We ran r²SCAN+rVV10 on Y5Se7 (space group C2/m) and found that its interband part of Im ε(ω) at a photon energy of 3 eV is 1.8 and its interband part of Im ε(ω) at a photon energy of 5 eV is 9.6.
We ran r2SCAN on the Mn-Ru-Rh compound Mn2RuRh (space group P4/mmm, No. 123) and found that its μ_0M_s is 1.54 T and its spin polarization at the Fermi level is 73 %.
When RbCrMoF6 (rubidium chromium molybdenum fluoride) (space group C2/c, No. 15) is calculated with r²SCAN+U, the average Bader volume per Rb atom is 27.1 Å³, the average Bader volume per Cr atom is 11.0 Å³, the average Bader volume per Mo atom is 13.3 Å³ and the average Bader volume per F atom is 16.4 Å³.
We ran r2SCAN on RhRuNbO6 (space group P-31c) and found that its μ_0M_s is 0.24 T and its spin polarization at the Fermi level is -100 %.
When NbPd6Te (niobium palladium telluride) (space group P4/mmm, No. 123) is calculated with r2SCAN, the elastic stiffness C11 is 229 GPa, the elastic stiffness C12 is 136 GPa, the elastic stiffness C13 is 121 GPa, the elastic stiffness C33 is 195 GPa, the elastic stiffness C44 is 27.5 GPa and the elastic stiffness C66 is 88.4 GPa.
When Pd4Au3Sb (palladium gold antimonide) (space group I4/mmm, No. 139) is calculated with r2SCAN, the N(E_F) is 0.33 per eV per atom.
We ran r²SCAN+U on FeTi4P6O24 (space group C2, No. 5) and found that its electric field gradient V_zz at Fe is 21.6 ×10²¹ V/m² and its quadrupole asymmetry parameter for iron is 0.47.
When 119Sn Mössbauer spectroscopy of Ca-Au-Sn compound Ca3Au2Sn3 (space group Cmcm, No. 63) is calculated with r2SCAN, the mean isomer shift δ with respect to CaSnO3 or SnO2 is 1.92 mm/s.
We ran r2SCAN on the Ti-Ta-Mn compound Ti3TaMn (space group C2/m, No. 12) and found that its atomic volume is 16 Å3/atom.
We ran r2SCAN on the Ta-Mo-Fe compound Ta4MoFe (space group P4/mmm, No. 123) and found that its 5d orbital population per Ta atom (occupied states) is 4.0, its mean energy of the filled tantalum 5d states measured from the Fermi level is -2.20 eV, its 4d orbital population per Mo atom (occupied states) is 5.4, its mean energy of the filled molybdenum 4d states measured from the Fermi level is -2.05 eV, its 3d orbital population per Fe atom (occupied states) is 6.8 and its mean energy of the filled iron 3d states measured from the Fermi level is -2.11 eV.
We ran r2SCAN on CuDy2Ge4O12 (space group P-1, No. 2) (remark: 4f levels left out; 4f moments left out) and found that its pressure coefficient of the band gap dE_g/dP is 8.9 meV/GPa, its calculated dE_g/d ln V is -0.84 eV, its log-log slope of magnetic moment versus volume is 0.04 and its K is 94.7 GPa.
When the Sc-Pt compound Sc5Pt3 (space group P63/mcm, No. 193) is calculated with r2SCAN, the E_form is -1.1 eV atom⁻¹.
When NiEuGeH2 (space group P63/mmc, No. 194) is calculated with HSE06, the calculated band gap E_g is 0.0 eV.
When K2RbSbF6 (space group R3, No. 146) is calculated with r2SCAN, the electron eff. mass (ab plane) is 1.8 m0 and the m_e* along c is 1.4 m0.
We ran r2SCAN on the Ba-Mg-Zn-Sn compound BaMg2Zn2Sn2 (space group R-3m, No. 166) and found that its DOS at E_F with SOC is 0.21 per eV per atom.
We ran r2SCAN on the Zr-Ir-Cu compound Zr4IrCu (space group I422, No. 97) and found that its 4d orbital population per Zr atom (occupied states) is 3.1, its mean energy of the filled zirconium 4d states measured from the Fermi level is -1.58 eV, its 5d orbital population per Ir atom (occupied states) is 8.0, its mean energy of the filled iridium 5d states measured from the Fermi level is -3.33 eV, its 3d orbital population per Cu atom (occupied states) is 9.6 and its mean energy of the filled copper 3d states measured from the Fermi level is -3.71 eV.
We ran r2SCAN on HfNa2Si2O7 (space group P-1, No. 2) and found that its distance to the convex hull is 0.0 meV atom⁻¹, its E_coh is 6.17 eV atom⁻¹, its density is 4.39 g/cm^3 and its E_form (SOC) is -3.028 eV atom⁻¹.
We ran r²SCAN+rVV10 on SnLaOSe2 (space group P4/nmm, No. 129) and found that its La 5d partial density of states at the Fermi level per eV per La atom is 0.014, its La 4f partial density of states at the Fermi level per eV per La atom is 0.004, its Sn 5s partial density of states at the Fermi level per eV per Sn atom is 0.19, its Sn 5p partial density of states at the Fermi level per eV per Sn atom is 0.14, its O 2p partial density of states at the Fermi level per eV per O atom is 0.018 and its Se 4p partial density of states at the Fermi level per eV per Se atom is 0.21.
When Sr2MnRh4Sn3 (space group P-4m2) is calculated with r2SCAN, the shear elastic modulus is 32.5 GPa, the Young's modulus (Y) is 87.9 GPa, the negative ratio of transverse to axial strain is 0.35, the density is 7.70 g/cm^3, the K is 98.7 GPa and the elastic anisotropy index Aᵁ is 0.19.
When the Sr-Pt-Ga-Al compound Sr2Pt2GaAl (space group Ibam, No. 72) is calculated with r2SCAN, the magnitude of C_Q(Ga) is 7.81 MHz, the highest nuclear quadrupole resonance frequency of gallium is 4.47 MHz, the electric field gradient V_zz at Al is 0.61 ×10²¹ V/m², the quadrupole asymmetry parameter for aluminum is 0.52, the magnitude of C_Q(Al) is 2.16 MHz and the highest nuclear quadrupole resonance frequency of aluminum is 0.618 MHz.
We ran r²SCAN+rVV10 on KGdHgTe3 (potassium gadolinium mercury telluride) (space group Cmcm, No. 63) and found that its max. atomic-sphere spin moment m_s is 7.02 μB and its stabilization energy of the best altermagnetic state over the best competing magnetic state is -0.7 meV per magnetic atom.
We ran r2SCAN on SrPd2GaAs (strontium palladium gallium arsenide) (space group P4/nmm, No. 129) and found that its CIE 1976 lightness is 80, its colour parameter a* is 1, its color parameter b* is 19 and its C* (CIELAB color) is 19.
When Ca8Pt2In (space group C2/m) is calculated with r2SCAN, the electric field gradient V_zz at In is 1.13 ×10²¹ V/m², the quadrupole asymmetry parameter for indium is 0.50, the magnitude of C_Q(In) is 21.1 MHz and the highest nuclear quadrupole resonance frequency of indium is 3.44 MHz.
We ran r²SCAN+U on Co2Ag2GeO6 (space group C2/m, No. 12) and found that its 4p orbital population per Ge atom (occupied states) is 0.9, its centroid of the occupied Ge 4p PDOS (E_VBM = 0) is -5.47 eV, its 2p orbital population per O atom (occupied states) is 5.0 and its centroid of the occupied O 2p PDOS (E_VBM = 0) is -3.70 eV.